First-principles data

We ran PBEsol on GaAl₃Sb₃As (space group Pmm2) and found that its bulk elastic modulus is 57 GPa.
When Al5C3N (space group P63mc) (+2% biaxial strain in the (0001) plane, other dimensions held) is calculated with PBEsol, the lowest ω_opt(Γ) (< 0 if imaginary) is 79.99 cm⁻¹, the mean high-frequency relative permittivity is 7.443 and the static refractive index n(0) averaged over directions is 2.728.
When CuGa₂S₃Br (space group Cm) is calculated with PBEsol (remark: doubtful), the static dielectric constant is 9.2.
We ran LDA on BeInAlS4 (space group I-4) and found that its mean atomic volume is 19.9 Å^3/atom.